DFT results

- AsSeCl (P2_1/m), sheet, 1-layer: MS2 electron affinity 4.75 eV
- LiBa2AgP2 (P-6m2), (11-20) surface plane, thickness t = 6.7 Å: PBEsol electron affinity 2.43 eV
- In3Al2P3Sb2 (Cm), (010) surface, 4.2 Å film: HSE06 electron affinity 3.40 eV
- Ta3O7F (Cmmm), (010) surface, 5.3 Å film: HSE06 electron affinity 2.95 eV
- SnGe4C (Cm), (0 1 0) surface plane, thickness t = 3.8 Å: HSE06 electron affinity 3.83 eV
- Sn2NiF6, sheet: HSE06 electron affinity 3.04 eV
- ordered LaPtSb0.5P0.5 (P3m1), (11-20) surface plane, thickness t = 4.4 Å: PBEsol electron affinity 3.03 eV
- Ga2PAs (P21/m), (010) surface, 5.9 Å film: r²SCAN electron affinity 4.83 eV
- zinc-blende beryllium polonide, (1 1 0) surface plane, thickness t = 12.3 Å: TASK electron affinity 2.46 eV
- LiFeCl4 (I-4), (1 0 0) surface plane, thickness t = 11.1 Å: PBEsol electron affinity 6.54 eV
- Na3Ca2BiO6 (Fddd), (0 0 1) surface plane, thickness t = 5.0 Å: HSE06 electron affinity 1.83 eV
- HfSnPtSe6 (R3), sheet, 2L: r²SCAN+D3(BJ) electron affinity 4.86 eV
- ordered AlP0.5Sb0.5 (Pmc2_1), (0 1 0) surface plane, thickness t = 14.2 Å: HSE06 electron affinity 3.92 eV
- KCuO2 (Cmcm), (100) surface, 4.5 Å film: r²SCAN electron affinity 2.11 eV
- InSiS3, neutral Si antisite on the In site (Si_In) in a sheet, simulation box of 30 atoms: HSE06 (remark: doubtful) electron affinity 4.53 eV
- ordered In0.25Al0.75Sb (R3m), (11-20) surface plane, thickness t = 8.8 Å: N12 electron affinity 3.67 eV
- ordered ZrSnS3.5Se0.5 (Pm), sheet, 2L: HSE06+D3 (remark: doubtful) electron affinity 6.03 eV
- ZrSe2Cl2, F substitutional on Cl (F_Cl) in a sheet, 25% F-doped: PBEsol electron affinity 4.34 eV
- wurtzite cadmium(II) telluride (P6_3mc), (10-10) surface plane, thickness t = 11.9 Å: PBE0@PBE electron affinity 3.52 eV; vs observed: CdTe (cubic, F-43m): electron affinity 4.28 eV
- ordered CaSe0.8Te0.2 (I4/m), (0 0 1) surface plane, thickness t = 11.9 Å: HSE12+SOC electron affinity 2.13 eV
- Ga2AlP2Sb (Cm), (0 1 0) surface plane, thickness t = 6.0 Å: LDA electron affinity 5.05 eV
- Ba2CdAsBi (Cmc2_1), (1 0 0) surface plane, thickness t = 9.4 Å: HSE06 electron affinity 2.78 eV
- ordered Mg0.25Cd0.75Se0.25Te0.75 (P3m1), (11-20) surface plane, thickness t = 6.8 Å: LDA electron affinity 3.79 eV
- BaSn2O3 (C2/c), (110) surface, 5.0 Å film: r²SCAN+D3(BJ) electron affinity 2.66 eV